Formula, Space group, Case, Functional, Remark, Result
AlMe3 adsorbed on β-Si3N4(0001) with 6.0 F and 6.0 NH per nm², -, "molecular adsorption, coverage 0.67 nm⁻²", ωB97M-V//r²SCAN+rVV10, "not checked against measurements; at best metastable, as a reacted form is lower in r2SCAN+rVV10", adsorption energy (against half a free Al2Me6 molecule) -0.25 eV
wurtzite aluminum nitride, -, "vacant Al site (VAl), charge -2, spin 1/2, about Cs symmetry, nucleus: Al with 4 N at 1.80 to 1.93 Å, 4.98 Å from the atom with the most spin, mean of 2 alike", HSE06, the isotropic part lacks core polarization, isotropic ²⁷Al hyperfine coupling a -1.03 MHz; axial ²⁷Al hyperfine coupling b (A∥ = a + 2b) 0.38 MHz
gaseous BiH2(NH2), -, -, PBE0-D3(BJ), -, shortest Bi-H distance (centre to ligand) 1.787 Å; longest Bi-H distance (centre to ligand) 1.804 Å; Bi-N distance (centre to ligand) 2.148 Å; intrinsic atomic orbital charge on the central Bi 0.60 e; Bader charge on the central Bi 1.07 e
a-GaZnO (Ga:Zn = 1:1), -, "Zn atom (bonded to 4 O; 2.88 Å from the defect) at an O vacancy (charge 0; the missing O was bonded to 2 Ga and 2 Zn; nearest metals Ga at 1.4 Å, Ga at 1.6 Å, Zn at 2.3 Å, Zn at 2.8 Å and Zn at 2.9 Å)", r2SCAN, not checked against measurements; a learned potential made the glass; with the core hole its sign may differ, initial-state Zn 1s binding-energy shift (relative to its element's mean in the defect-free film) 0.23 eV; initial-state Zn 1s binding-energy shift (relative to the same atom without the defect) 0.00 eV
BaPdSi, "P2₁3, No. 198", DFT-r2SCAN optimised crystal structure, LAK, -, mean Fermi velocity 4.76 ×10⁵ m/s
an isolated pair of neutral In and Pt atoms, -, "lowest electronic state found, the interaction energy over the bare nuclei's repulsion", scalar-relativistic r²SCAN, "not checked against measurements; lacks spin-orbit coupling, which matters here", screening function (1.1 Å apart) 0.00390; screening function (1.2 Å apart) 0.00274; screening function (1.3 Å apart) 0.00192; screening function (1.4 Å apart) 0.00131; screening function (1.5 Å apart) 0.000871; screening function (1.6 Å apart) 0.000554
Si–N bond scission by water in the aqueous phase for silicon oxynitride modeled as the Si(OSiH₃)₃-NHSiH₃ cluster, -, "3 additional explicit water molecules, pure water, associative mechanism", ωB97M-V/SMD//B3LYP-D4, this method missed its lab check, electronic energy of the third intermediate relative to the separated reactants (adduct) -44.6 kJ/mol; electronic energy of the fourth transition state relative to the separated reactants (Si-N breaks) -35.9 kJ/mol; electronic energy of the product complex relative to the separated reactants -60.0 kJ/mol
amorphous Al2O3 between TiN(001) electrodes with 5.2 more O per nm², -, Ti atom (bonded to 1 H at 1.98 Å and 5 N at 2.02 to 2.17 Å; bonded to the added H; in the electrode's outer plane) at H on O's site (1.8 Å into the amorphous Al2O3 from the electrode's outer plane) in a stack, LAK ΔSCF on r²SCAN geometries, "atoms' shifts narrowly missed their lab check; one small model of the interface; the stack has a lower, rebuilt form", core-level Ti 2p binding-energy shift (relative to the same atom without the defect) -0.50 eV